Computed values

Formula, Space group, System, Method, Result
K2CaSn2S4, "C2/m, #12", "(100) slab, 6.5 Å film", TM, ionization energy 4.1 eV
Ta3V2Mo3, "Immm, #71", "(010) slab, 11.2 Å film", DFT (PBEsol), surface energy γ 2.9 J/m²